Simulation summary

CeAuBi₂ (P4/nmm) was studied in r2SCAN+rVV10, where its bulk modulus B equals 65 GPa.
C₉H₁₂N₄O (P2₁) was studied in r2SCAN with spin–orbit coupling, where its valence-band spin splitting Δ_v equals 0.00 meV and its conduction-band spin splitting equals 0.00 meV.
Within r2SCAN+rVV10, Ca₆Bi₃P (P2₁/c) is found to have a nearest-neighbour Ca–P distance of 2.81 Å and a nearest-neighbour Ca–Bi distance of 3.08 Å.
Within r2SCAN shifted to the HSE06 gap, LiBaSmS₃ (Pnma) (remark: 4f levels left out) is found to have a computed E_onset − E_g of 0.46 eV, a lowest photon energy with direct absorption coefficient α_dir ≥ 10 μm⁻¹ of 4.10 eV, an absorption coefficient at 589 nm from direct transitions of 0.00 per μm and an ideal solar conversion efficiency of a 0.5 micron thick PV cell without phonon-assisted absorption of 3.1 %.